When Pb2HfSnO6 (space group P4/mmm) is calculated with PBEsol (remark: doubtful: it includes the strain energy of another functional's geometry), the formation energy from the elements is -2.1 eV atom⁻¹.
When tetragonal NaLaGe2O6 (space group I-42m, tetragonal) is calculated with PBEsol (remark: doubtful), the directional harmonic mean hole mass ⟨1/m_h*⟩⁻¹ is 1.702 m_e.